DD-PBE0 on HSE06 geometries gives Sb on Si's site next to interstitial Si in diamond cubic Si [Fd-3m] (charge 0, spin 1/2, about Cs symmetry, nucleus: Sb with 2 Si at 2.45 to 2.47 Å, part of the defect and with the most spin) a ¹²¹Sb quadrupolar coupling constant C$_{Q}$ of -316 MHz and a spin-up minus spin-down electron count in the atom's Voronoi cell of 0.372 electrons. ωB97M-V/SMD//B3LYP-D4 predicts that the breaking of the Al-N bond in a cluster model of AlN, Al(OH)$_{2}$(H$_{2}$O)-NHAl(OH)$_{2}$(H$_{2}$O), on reaction with HCl in the aqueous phase (explicit solvation by 3 extra waters, 1 molar etchant in preassociated form, bond from metal to entering group formed first) (remark: this method missed its lab check; the metal has fewer neighbors than in many solids, so may react far more easily than its film; the metal may hold too few waters; ωB97M-V's barriers on metals are below measured ones; forms with a further bridge, which can be much lower, were left out) has a ΔG‡ component at 25 °C from the electronic energy in vacuum of 32.0 kJ mol⁻¹, a continuum solvation component of the Gibbs free energy barrier at 25 °C of 37.5 kJ mol⁻¹, a contribution of the zero-point energy change to the free energy of activation at 25 °C of -13.1 kJ mol⁻¹, a thermal enthalpy part of the Gibbs energy barrier at 25 °C of 1.8 kJ mol⁻¹ and an entropy term (-TΔS) of the free energy barrier at 25 °C of -4.2 kJ mol⁻¹. r²SCAN ΔSCF predicts that the O atom (of those within 4 Å) whose 1s level changes most at an O vacancy (charge +2) in amorphous oxide of In and Zn in the atomic ratio 5:1 (remark: not checked against measurements; a learned potential made the glass; some sites aren't minima in HSE06; some sites include a lasting rearrangement of the glass) has a 1σ width of the O 1s core-level shift (CLS) distribution for 8 sites of 0.31 eV. LAK on r²SCAN geometries predicts that a Ga atom (bonded to 4 O at 1.85 to 1.97 Å) in non-crystalline In–Ga–Zn oxide with [In]:[Ga]:[Zn] = 1:3:2 (quenched, defect-free, sample ID 4) (remark: such values missed their lab check; a learned potential made the glass) has a ⁷¹Ga C_Q of -19.9 MHz. r2SCAN meta-GGA predicts that a Zn atom (bonded to 4 O; 2.29 Å from the defect) at interstitial H (charge -1; as a hydroxyl; nearest metals Zn at 2.3 Å, Zn at 2.5 Å, In at 2.6 Å, In at 2.6 Å and Ga at 3.0 Å) in amorphous InGaZnO4 (cooled at 3 K/ps) (remark: not checked against measurements; a learned potential made the glass; it may ionize in a larger cell; metals trap two of the electrons, and in HSE06 such forms are almost never as stable as charge +1; without the cell's charged background, about 0.2 eV higher per unit of positive charge; with the core hole its sign may differ) has a Zn 1s BE shift (initial state only) vs. mean Zn BE of the defect-free film of 0.11 eV and an initial-state Zn 1s core-level shift (CLS) from the same atom's binding energy in the pristine structure of 0.14 eV. ωB97M-V/C-PCM//B3LYP-D4 gives the aqueous oxidation of the Si-Si bond of Si(OSiH3)(SiH3)2-SiH3 (a cluster model of silicon under its native oxide) by H2O2 (3 further explicit waters, etchant at 1 mol/L, multistep oxidation) (remark: this method missed its lab check) a ΔG(separated reactants → reactant complex) at 25 °C of 38.1 kJ mol⁻¹, a free energy of the adduct intermediate relative to the isolated reactants at 25 °C of 94.7 kJ mol⁻¹, a ΔG(25 °C) for separated reactants → TS2 (Si–Si and O–O cleavage with Si–O formation and H transfer) of 120.8 kJ mol⁻¹ and a G$_{rel}$ of the product complex (25 °C, reference: infinitely separated reactants) of -486.5 kJ mol⁻¹. HSE06 hybrid DFT predicts that P on Si's site in alpha-quartz SiO2 [P3221] (net spin 1 μB at charge 0 and 0 μB at charge -1, in a metastable form at charge 0) (remark: one charge is never the lowest (negative U); such values missed their lab check) has a lattice relaxation energy in charge state 0, starting from the relaxed structure of charge state -1 of 3.43 eV and a lattice relaxation energy in charge state -1, starting from the relaxed structure of charge state 0 of 2.48 eV. HSE06 on r²SCAN+rVV10 geometries gives the 4-cation-layer unsupported (101) slab of anatase TiO$_{2}$ (space group I41/amd) (lateral cell dimensions optimized, as-cut areas used, no adsorbates) (remark: not checked against measurements; these methods wrongly put other TiO2 phases below rutile) a relative energy with respect to the bulk rutile phase (P42/mnm) of 79.2 meV per cation and a ΔE$_{bulk}$ of the parent crystal vs. rutile (P42/mnm) of -91.7 meV per cation. HSE06 on r²SCAN geometries gives an In atom (bonded to 5 O; 3.51 Å from the defect) at an O vacancy holding one H (charge -1; as H on metal; the missing O was bonded to 4 In; nearest metals In at 1.9 Å, In at 2.4 Å, In at 2.7 Å, In at 2.9 Å and In at 3.5 Å) in non-crystalline In–Ga–Zn oxide with [In]:[Ga]:[Zn] = 2:1:1 (remark: such values missed their lab check, which had only other elements; a learned potential made the glass; it may ionize in a larger cell; metals trap two of the electrons, and in HSE06 such forms are almost never as stable as charge +1) a QCC C_Q for In-115 of 219 MHz. PBEsol on r²SCAN+rVV10 geometries predicts that Yb in place of Li at the 180° domain wall on (11-20) in R3c LiNbO3 (the Y wall, charge +2, defect at (0.25, 0.25, 0.25) of the non-polar parent's rhombohedral cell, one defect per 82 Å² of wall) (remark: not checked against measurements; uncorrected for its images' field, which can attract the wall) has a defect binding energy at the domain wall, where positive values favour binding of 0.015 eV and a defect energy offset between the two domains, magnitude of 0.001 eV. r²SCAN+rVV10//rev-vdW-DF2 gives the surface reaction CH$_{3}$NC(CH$_{3}$)NCH$_{2}$_ads → CH$_{3}$NC(CH$_{3}$)NCH_ads + H_ads on single-crystal Ir(111) (remark: not checked against measurements) a reaction energy with each species adsorbed separately of 0.04 eV. optB88-vdW//rev-vdW-DF2 gives the reaction AlH(hfac)* → Al(hfac)* + H* on Ru(0001) (hfac: hexafluoroacetylacetonate) (remark: the same calculation in rev-vdW-DF2 missed its lab check) a transition-state energy relative to the adsorbed reactant of 0.07 eV. HSE06 on r²SCAN geometries gives a Ga atom (bonded to 4 O; to 5 O without the defect; 3.80 Å from the defect) at interstitial H (charge +1; as a hydroxyl; nearest metals Zn at 2.4 Å, In at 2.6 Å, Ga at 2.6 Å, In at 2.7 Å and In at 2.8 Å) in amorphous In-Ga-Zn oxide (In:Ga:Zn = 10:1:1) (remark: such values missed their lab check; a learned potential made the glass) a ⁷¹Ga C_Q of 21.2 MHz. r²SCAN+rVV10 predicts that antipolar orthorhombic (Pbca) Hf0.5Zr0.5O2 with Ce on 25% of the cation sites (stress-free, one quasi-random Hf12Zr12Ce8O64 cell) has a V per cation of 35.29 Å^3. ωB97M-V//ωB97X-D3(BJ) predicts that the dipolar dissociation (DD) channel e⁻ + NiHI → I⁻ + [NiH]⁺ + e⁻ (gas phase) (remark: not checked against measurements) has a 0 K thermochemical threshold energy of 7.76 eV. HSE06 hybrid DFT predicts that Mn$_\text{La}$ in hexagonal lanthana [P$\bar{3}$m1] (lowest formation energy configuration for each q) (remark: not checked against measurements) has an ε(-/0) − E$_{v}$ of 2.28 eV, a shift per unit pressure of the (0/-1) defect level measured from the valence band edge, E$_{T}$ − E$_{V}$ of 17 meV/GPa and a pressure coefficient of the depth of the (0/-1) charge transition level below the conduction band edge of -12 meV/GPa. r²SCAN+rVV10 gives Cr on Sb's site in rhombohedral Sb2Te3 [R-3m] an unpaired-spin count for q = 0 of 3 and an on-site magnetic moment of Cr in the 0 charge state, integrated over the PAW sphere of 3.00 μB. r²SCAN + Boltzmann transport with a constant relaxation time gives rock-salt scandium monoselenide (geometry optimized at the r²SCAN level) (remark: this method missed its lab check on Hall coefficients for a constant mean free path; the lattice has imaginary phonons at 295 K in one or more functionals) a 295 K ordinary Hall coeff. (low field, − for electrons, + for holes) of -2.00 ×10⁻¹⁰ m³/C. r2SCAN meta-GGA gives a suspended (110)-oriented film, 2.28 nm in thickness, of copper [Fm$\bar{3}$m] ([001] transport, 18 ML slab, 300 K) (remark: not checked against measurements) a width-normalized ballistic conductance of 28.5 G₀/nm, a specific ballistic conductance G$_{b}$/A of 0.969 ×10¹⁵ S/m², a ballistic conductance per area normalized to the bulk value of 0.875 and a σ/σ$_{bulk}$ (same constant τ) of 0.797. transition-state theory on rev-vdW-DF2//r²SCAN+rVV10 gives the reaction Mo(cht)(CO)3 → C10H7MoO3* + H* (by C-H scission; Mo(cht)(CO)3 = tricarbonyl(cycloheptatriene)molybdenum) at a full inhibitor layer of 3-hexyne (bound by hexyne → C6H9* + ½ H2; 3.4 per nm²), less one molecule per cell, on bare W(110) slab (lateral cell area 1.48 nm², under 10 Pa of gas) (remark: not checked against measurements; from a constrained structure, not a true saddle; no path to this product was searched; other bonds change too; the top may be a constrained point on the way into the layer; with estimated vibrations) a log10 of the net rate per site in s⁻¹ at 150 °C, for this reaction in the absence of competing ones of -11.6, a log10 of the net rate per site in s⁻¹ at 250 °C, for this reaction in the absence of competing ones of -10.3 and a log10 of the net rate per site in s⁻¹ at 350 °C, for this reaction in the absence of competing ones of -9.4. RPBE on rescaled r²SCAN geometries predicts that a free-standing 1.64 nm diameter [100] nanowire of TaAs [I41md] (42 atoms per repeat, as Ta21As21) (remark: partly reconstructed from the ideal cut; functionals differ widely on its moments; its moments gain little, and may vanish with more k-points) has a N(E$_{F}$) of 0.508 states/(eV atom). r²SCAN+rVV10 gives TaF$_{5}$ on amorphous Al$_{2}$O$_{3}$ with 7.2 OH/nm² (not dissociated, surface concentration 0.90E14 cm-2) (remark: one small patch, and a learned potential made the glass; the surface is metastable, as it has a lower form; a bond of the surface opens) an E$_{def}$(surface) of 1.41 eV, an adsorbate distortion energy of 2.69 eV, an interaction energy of the deformed adsorbate and surface of -6.63 eV, an adsorption energy contribution from nonlocal vdW correlation of -0.40 eV, a change in zero-point energy upon adsorption of 0.05 eV and a harmonic wavenumber of the highest-frequency adsorbate mode of 686 cm^-1. rev-vdW-DF2//r²SCAN+rVV10 predicts that the reaction O-H* + Hf(MeCp)2Me(OMe) → O-Hf(MeCp)2Me* + MeOH (Hf(MeCp)2Me(OMe) = methoxo(methyl)bis(methylcyclopentadienyl)hafnium) at a full inhibitor layer of aniline (bound by aniline + OH* → C6H6N* + H2O; 4.2 per nm²), less one molecule per cell, on a-HfO$_{2}$ with a surface OH coverage of 6.7 per nm² (supercell area of 1.19 nm²) (remark: not checked against measurements; a surface atom is drawn up, over an unknown barrier; an unconfirmed saddle; one patch of a glass that a learned potential made) has an energy of the transition state with respect to the separated reactants of 1.34 eV, a ΔE‡ (from the adsorbed state) of 2.07 eV and a transition-state energy difference between the inhibited and uninhibited surfaces (inhibited − uninhibited, each at its best site) of 1.83 eV. r²SCAN+rVV10//rev-vdW-DF2 gives the reaction NbCp(CO)3* → Nb(CO)3* + (Cp)* on Si-terminated NbSi2(10-12) (remark: this method puts whole depositions too far uphill; the surface itself rearranges) a reaction energy with each species adsorbed separately of 0.45 eV.